Simulation summary

Within r²SCAN+rVV10, LaCo4B (lanthanum cobalt boride) (No. 191) is found to have a density of states N(E) averaged over approximately E_F ± 0.4 eV of 0.890 states/eV per atom, a spin polarisation in the vicinity of the Fermi level of -58.94 % and a maximum site-projected spin moment of 1.969 μB. Within DFT (r2SCAN), a (010) slab of Nb2IrPdSi2 (niobium iridium palladium silicide) (No. 26) (d_slab = 14.6 Å) is found to have a density of states N(E) averaged over approximately E_F ± 0.2 eV of 0.660 states/eV per atom. A (10-10) slab of Mg-Au-Ga compound MgAu2Ga (No. 194) (d_slab = 7.6 Å) was studied in DFT (LDA) (remark: doubtful: it includes the strain energy of another functional's geometry), where its surface energy γ equals 1.63 J/m2. The (11-20) surface of Na2CdSTe (P3m1) (9.1 Å film) was studied in DFT (LDA), where its ionization potential equals 4.81 eV. Within DFT (r2SCAN), a (001) slab of Zr4CuSe4S4 (No. 216) (d_slab = 5.2 Å) is found to have a mean nearest-neighbour distance of 2.458 angstrom, a film thickness (nucleus to nucleus) of 3.049 angstrom and a smallest interatomic separation of 2.354 angstrom. Within DFT (PBEsol), a (101) slab of Zr-Co-Pd compound Zr4CoPd (No. 124) (d_slab = 8.2 Å) is found to have a surface energy γ of 1.93 J/m2. CsIF6 (No. 148) was studied in DFT (PBEsol), where its frequency of the lowest Γ-point optical mode (negative values denote imaginary frequencies) equals 31.96 cm-1. alpha-BaHfP2O8 was studied in DFT (PBEsol), where its formation enthalpy equals -2.99 eV atom⁻¹. Within DFT (r2SCAN), the (001) surface of KRuO4 (I41/a) (12.6 Å film) is found to have a density of states N(E) averaged over approximately E_F ± 0.2 eV of 0.439 states/eV per atom, a spin polarisation in the vicinity of the Fermi level of 99.65 % and a maximum site-projected spin moment of 0.456 μB. Within DFT (PBEsol), Ni2B2ClF9 (P1) (middle pair) (remark: not the ground state) is found to have a net μ_spin per cell of 8 μB, a maximum site-projected spin moment of 1.698 μB and an energy change ΔE on forming the pair from isolated defects of -0.242 eV. A substitutional In impurity at the Mg site (InMg) (14-fold site) in Ba-Mg-Ag compound Ba4Mg3Ag (No. 123) (1-in-12 replacement) was studied in DFT (r2SCAN) (remark: doubtful), where its ΔE_sub equals -1.01 eV. Within DFT (LDA), a substitutional Bi impurity at the Ge site (BiGe) (site 2 of 2) in Zn3Ga2Ge3N8 (No. 35) (1-in-6 replacement) is found to have a density of states N(E) averaged over approximately E_F ± 0.4 eV of 0.100 states/eV per atom.